Formula, Symmetry, Case, Functional, Result
Sn2Al3AgSc3, P-62m, 119Sn Mössbauer spectroscopy, r2SCAN, Sn isomer shift δ (vs. CaSnO3 or SnO2) 1.72 mm/s; Mössbauer quadrupole splitting of tin 0.86 mm/s; electric field gradient Vzz at Sn -10.4 ×10²¹ V/m²; electric field gradient asymmetry η at the tin nucleus 0.00
MgCdSnO4, Imma, 119Sn Mössbauer spectrum, r2SCAN, Sn isomer shift δ (vs. CaSnO3 or SnO2) 0.25 mm/s; Mössbauer quadrupole splitting of tin 1.04 mm/s; electric field gradient Vzz at Sn -11.6 ×10²¹ V/m²; electric field gradient asymmetry η at the tin nucleus 0.69
Sn2PbGeBr8, P2/m, 119Sn Mössbauer spectroscopy, r2SCAN+rVV10, Sn isomer shift δ (vs. CaSnO3 or SnO2) 4.20 mm/s; Mössbauer quadrupole splitting of tin 0.12 mm/s; electric field gradient Vzz at Sn -1.45 ×10²¹ V/m²; electric field gradient asymmetry η at the tin nucleus 0.34
La5Mg4Sn, P4/mmm, 119Sn Mössbauer spectrum, r2SCAN, Sn isomer shift δ (vs. CaSnO3 or SnO2) 2.02 mm/s; Mössbauer quadrupole splitting of tin 0.36 mm/s; electric field gradient Vzz at Sn -4.33 ×10²¹ V/m²; electric field gradient asymmetry η at the tin nucleus 0.00
Ti3Ru2Sn3, P-62m, 119Sn Mössbauer spectrum, r2SCAN, Sn isomer shift δ (vs. CaSnO3 or SnO2) 1.74 mm/s; Mössbauer quadrupole splitting of tin 1.13 mm/s; electric field gradient Vzz at Sn -13.0 ×10²¹ V/m²; electric field gradient asymmetry η at the tin nucleus 0.53
Mg2SnI6, C2/m, 119Sn Mössbauer spectrum, r2SCAN+rVV10, Sn isomer shift δ (vs. CaSnO3 or SnO2) 4.07 mm/s; Mössbauer quadrupole splitting of tin -0.09 mm/s; electric field gradient Vzz at Sn 1.10 ×10²¹ V/m²; electric field gradient asymmetry η at the tin nucleus 0.46
SnCrZnF6, Cc, 119Sn Mössbauer spectroscopy, r2SCAN, Sn isomer shift δ (vs. CaSnO3 or SnO2) 3.81 mm/s; Mössbauer quadrupole splitting of tin 1.45 mm/s; electric field gradient Vzz at Sn -17.5 ×10²¹ V/m²; electric field gradient asymmetry η at the tin nucleus 0.06
Sn2Mg2BaO7, I4/mmm, 119Sn Mössbauer spectroscopy, r2SCAN, Sn isomer shift δ (vs. CaSnO3 or SnO2) 0.06 mm/s; Mössbauer quadrupole splitting of tin 0.35 mm/s; electric field gradient Vzz at Sn -4.17 ×10²¹ V/m²; electric field gradient asymmetry η at the tin nucleus 0.00
LaAu2Ga2Sn, P-3m1, 119Sn Mössbauer spectrum, r2SCAN, Sn isomer shift δ (vs. CaSnO3 or SnO2) 2.26 mm/s; Mössbauer quadrupole splitting of tin 0.45 mm/s; electric field gradient Vzz at Sn -5.49 ×10²¹ V/m²; electric field gradient asymmetry η at the tin nucleus 0.00
Sn2AlPt7, I4/mmm, 119Sn Mössbauer spectroscopy, r2SCAN, Sn isomer shift δ (vs. CaSnO3 or SnO2) 1.41 mm/s; Mössbauer quadrupole splitting of tin 0.64 mm/s; electric field gradient Vzz at Sn -7.78 ×10²¹ V/m²; electric field gradient asymmetry η at the tin nucleus 0.00
Bi5Sn2Ba5, C2/m, 119Sn Mössbauer spectroscopy, r2SCAN+rVV10, Sn isomer shift δ (vs. CaSnO3 or SnO2) 2.43 mm/s; Mössbauer quadrupole splitting of tin 1.54 mm/s; electric field gradient Vzz at Sn -18.3 ×10²¹ V/m²; electric field gradient asymmetry η at the tin nucleus 0.27
Sn2Au15La2, R-3m, 119Sn Mössbauer spectroscopy, r2SCAN, Sn isomer shift δ (vs. CaSnO3 or SnO2) 2.39 mm/s; Mössbauer quadrupole splitting of tin 1.45 mm/s; electric field gradient Vzz at Sn -17.4 ×10²¹ V/m²; electric field gradient asymmetry η at the tin nucleus 0.00
Sn2InBi3Se8, C2/m, 119Sn Mössbauer spectroscopy, r2SCAN+rVV10, Sn isomer shift δ (vs. CaSnO3 or SnO2) 3.49 mm/s; Mössbauer quadrupole splitting of tin 1.16 mm/s; electric field gradient Vzz at Sn -14.0 ×10²¹ V/m²; electric field gradient asymmetry η at the tin nucleus 0.01
SnLiKBr6, P-31c, 119Sn Mössbauer spectroscopy, r2SCAN+rVV10, Sn isomer shift δ (vs. CaSnO3 or SnO2) 1.04 mm/s; Mössbauer quadrupole splitting of tin 0.04 mm/s; electric field gradient Vzz at Sn -0.46 ×10²¹ V/m²; electric field gradient asymmetry η at the tin nucleus 0.00
Sn2InScCl8, P-1, 119Sn Mössbauer spectroscopy, r2SCAN+rVV10, Sn isomer shift δ (vs. CaSnO3 or SnO2) 3.98 mm/s; Mössbauer quadrupole splitting of tin 1.19 mm/s; electric field gradient Vzz at Sn -14.0 ×10²¹ V/m²; electric field gradient asymmetry η at the tin nucleus 0.38
SnTi2ScC, P4/mmm, 119Sn Mössbauer spectroscopy, r2SCAN, Sn isomer shift δ (vs. CaSnO3 or SnO2) 1.59 mm/s; Mössbauer quadrupole splitting of tin -0.35 mm/s; electric field gradient Vzz at Sn 4.21 ×10²¹ V/m²